| Formula | Case | Method | Remark | Thermochemical reaction threshold ΔE(0 K) [eV] |
|---|---|---|---|---|
| reaction Ta(O)H2(g) + e⁻ → Ta(O)H(g) + H⁻(g) | - | B2GP-PLYP-D3(BJ)//ωB97X-D3(BJ) | not checked against measurements; a ground state's spin is unsure | 2.74 |
| the gas-phase dissociative ionization e⁻ + GeH2(NMe2)2 → GeH2(NMe2)⁺ + NMe2 + 2 e⁻ | - | r²SCAN-D4//ωB97X-D3(BJ) | not checked against measurements | 9.21 |
| gas-phase dissociative ionization e⁻ + ZrCpCl → ZrCl⁺ + Cp + 2 e⁻ | - | B2GP-PLYP-D3(BJ)//ωB97X-D3(BJ) | not checked against measurements | 11.67 |
| gas-phase dissociative electron attachment e⁻ + IrCp(CO)(NH3) → IrCp(NH3)⁻ (rearranged) + CO | - | B2GP-PLYP-D3(BJ)//ωB97X-D3(BJ) | not checked against measurements; spin-contaminated | 3.04 |
| Ta(GeH3)Cl3 + Cl⁺ + 2e⁻ channel in the electron ionization of gas-phase Ta(GeH3)Cl4 | - | B2GP-PLYP-D3(BJ)//ωB97X-D3(BJ) | not checked against measurements | 16.85 |
| gas-phase dissociative electron attachment e⁻ + Mg(vinyl)2 → Mg(vinyl) + C2H3⁻ | - | CCSD(T)//ωB97X-D3(BJ) | not checked against measurements | 2.45 |
| reaction GaF3(g) + e⁻ → GaF2⁺(g) + F(g) + 2e⁻ | - | PBE0-D3(BJ)//ωB97X-D3(BJ) | not checked against measurements | 14.25 |
| gas-phase ion-pair formation e⁻ + 1-C6H12 → CH3CH2CH2CHCHCH2⁺ + H⁻ + e⁻ | parent molecule: 1-hexene | r²SCAN-D4//ωB97X-D3(BJ) | not checked against measurements | 9.95 |
| gas-phase dissociative electron attachment e⁻ + SiCl3(dmp) → SiCl2(dmp) + Cl⁻ | dmp: 3-dimethylaminopropyl | B2GP-PLYP-D3(BJ)//ωB97X-D3(BJ) | not checked against measurements | 0.94 |
| gas-phase dissociative electron attachment e⁻ + Zr(NMe2)(OH)3 → Zr(NMe2)(OH)2⁻ + OH | - | ωB97M-V//ωB97X-D3(BJ) | not checked against measurements | 5.18 |
| the gas-phase dissociative ionization e⁻ + Se(SMe)2 → Se(SMe) + SMe⁺ + 2 e⁻ | - | CCSD(T)//ωB97X-D3(BJ) | not checked against measurements | 11.33 |
| reaction AlCl2(OH2)(g) + e⁻ → AlCl(OH2)⁺(g) + Cl(g) + 2e⁻ | - | PBE0-D3(BJ)//ωB97X-D3(BJ) | not checked against measurements | 11.09 |